According to GGA-PBEsol, AlScN₂ (space group R3m) (+1.6% strain applied along the [11̄00] axis) has an average volume per atom of 12.4 A^3/atom. According to DFT-LDA, Cr3Si-type AlMo₃ (external pressure of 6 GPa) has an average volume per atom of 14.2 A^3/atom.